{"compound": "BaCuNbSe4", "space_group": "C2", "method": "r2SCAN+rVV10", "E_f [eV atom⁻¹]": -1.20}
{"compound": "NaVF6", "space_group": "R-3", "method": "r2SCAN+rVV10", "E_f [eV atom⁻¹]": -3.02}
{"compound": "NiAl2GeO6", "space_group": "R3", "method": "DFT (r2SCAN)", "E_f [eV atom⁻¹]": -2.42}
{"compound": "PdPt2Cl6", "space_group": "C2/m", "method": "r2SCAN+rVV10", "E_f [eV atom⁻¹]": -0.58}
{"compound": "cubic Li3Bi", "experimental value": "formation enthalpy -234 kJ/mol", "method": "r2SCAN+rVV10", "E_f [eV atom⁻¹]": -0.62}
{"compound": "(C4H4N2)(C2I2)", "space_group": "C2/m", "method": "r2SCAN+D4", "E_f [eV atom⁻¹]": 0.31}
{"compound": "La5C2Te4", "space_group": "I4/m", "method": "DFT-PBEsol", "E_f [eV atom⁻¹]": -1.25}
{"compound": "CsLi4Cl5", "space_group": "I-4", "method": "r2SCAN+rVV10", "E_f [eV atom⁻¹]": -2.11}
{"compound": "zinc blende BePo", "space_group": "F-43m", "method": "r2SCAN+rVV10", "E_f [eV atom⁻¹]": -0.12}
{"compound": "MgPuO2(OH)4·2H2O", "space_group": "C2/m", "method": "r2SCAN+rVV10", "E_f [eV atom⁻¹]": -1.67}
{"compound": "Na6OTe2", "space_group": "Fm-3m", "method": "r2SCAN+rVV10", "E_f [eV atom⁻¹]": -1.14}
{"compound": "Ba2HfS4", "space_group": "I4/mmm", "method": "r2SCAN+D3", "E_f [eV atom⁻¹]": -2.27}
{"compound": "Li2MnF4", "space_group": "P21/c", "method": "r2SCAN+U", "E_f [eV atom⁻¹]": -3.03}
{"compound": "Mn6RhAl3", "space_group": "R-3m", "method": "DFT (r2SCAN)", "E_f [eV atom⁻¹]": -0.33}
{"compound": "Tl3BO3", "space_group": "P6_3/m", "method": "DFT-PBE", "E_f [eV atom⁻¹]": -1.33}
{"compound": "Cr3TeBr4Cl3", "space_group": "P3m1", "method": "r2SCAN+rVV10", "E_f [eV atom⁻¹]": -1.16}
{"compound": "KAg2AsSe4", "space_group": "I-42m", "method": "r2SCAN+rVV10", "E_f [eV atom⁻¹]": -0.40}
{"compound": "Ag2UCl6", "space_group": "P-6", "method": "r2SCAN+rVV10", "E_f [eV atom⁻¹]": -1.48}
{"compound": "Cs2NaFeCl6", "space_group": "R3m", "method": "r2SCAN+U+rVV10", "E_f [eV atom⁻¹]": -1.77}
{"compound": "TiSCl", "space_group": "P-3m1", "method": "rev-vdW-DF2", "E_f [eV atom⁻¹]": -1.56}
{"compound": "Hf6PtAl2", "space_group": "P-62m", "method": "DFT (r2SCAN)", "E_f [eV atom⁻¹]": -0.52}
{"compound": "high carnegieite (NaAlSiO4)", "experimental value": "NaAlSiO4 (phase not stated): formation enthalpy -2092.8 kJ/mol (298 K)", "method": "DFT (r2SCAN)", "E_f [eV atom⁻¹]": -2.96}
{"compound": "Rb3CoF6", "space_group": "P2_1/c", "method": "r2SCAN+U", "E_f [eV atom⁻¹]": -2.73}
{"compound": "CuCdSi3As5", "space_group": "P1", "method": "DFT (r2SCAN)", "E_f [eV atom⁻¹]": -0.13}
{"compound": "Sr2CuF6", "space_group": "P2_1", "method": "DFT-PBEsol", "E_f [eV atom⁻¹]": -3.12}
{"compound": "(Se3S5)(Br2)2", "space_group": "Cm", "method": "r2SCAN+D4", "E_f [eV atom⁻¹]": 0.02}
{"compound": "CaV(BO3)2", "space_group": "P-1", "method": "DFT (r2SCAN)", "E_f [eV atom⁻¹]": -2.81}
{"compound": "Cs3Au2I", "space_group": "Cmmm", "method": "DFT (r2SCAN)", "E_f [eV atom⁻¹]": -0.82}
{"compound": "FeIn2O4(OH)", "space_group": "R3m", "method": "r2SCAN+rVV10", "E_f [eV atom⁻¹]": -1.69}
{"compound": "Lu2SeF4", "space_group": "P42/mnm", "method": "r2SCANh", "E_f [eV atom⁻¹]": -3.81}
{"compound": "cubic perovskite BaSiO3", "experimental value": "BaSiO3 (P212121): formation enthalpy -1623.6 kJ/mol (298 K)", "method": "PBE0", "E_f [eV atom⁻¹]": -2.58}
{"compound": "Co2PtS3", "space_group": "P-4m2", "method": "r2SCAN+rVV10", "E_f [eV atom⁻¹]": -0.48}